DFT results

Calculations on scheelite-type lead molybdate with r2SCAN meta-GGA yield a B/G of 2.89, a speed of longitudinal sound waves of 4.03 km s⁻¹, a transverse sound velocity of 1.96 km s⁻¹, an average acoustic velocity of 2.21 km s⁻¹, a characteristic Debye temperature Θ of 267 K and a lower limit of lattice thermal conductivity of 0.73 W/mK. Experiment gives it a longitudinal speed of sound of 3.66 km/s, a transverse speed of sound of 1.899 km/s (298 K, Hill average from single-crystal elastic constants, ultrasonic pulse) and a Debye temperature of 190 K (scheelite, from elastic constants).